Computed values

first saddle point along the In–O bond-breaking path for In(OH)2(H2O)-OIn(OH)2(H2O) (In2O3 cluster model) + F⁻ in water, 3 further explicit waters, etchant at 1 mol/L, a path on which the metal first binds the new group; at this point: In-F forms by ωB97M-V/SMD//B3LYP-D4 -> In(central)–O(leaving) Wiberg index 0.43, net atomic charge of the indium centre from intrinsic atomic orbitals 1.62 e, leaving-oxygen IAO charge -0.92 e, Wiberg bond index of the forming In–F bond 0.09
the second transition state in the aqueous cleavage of the In-O bond of In(OH)2(H2O)-OSn(OH)3 (a cluster model of an oxide of In, Ga, Zn or Sn, such as IGZO or ITO) by H3PO4, 3 further explicit waters, etchant at 1 mol/L, a path on which the metal first binds the new group; at this point: In-O breaks by ωB97M-V/SMD//B3LYP-D4 -> In(central)–O(leaving) Wiberg index 0.09, net atomic charge of the indium centre from intrinsic atomic orbitals 1.61 e, leaving-oxygen IAO charge -0.88 e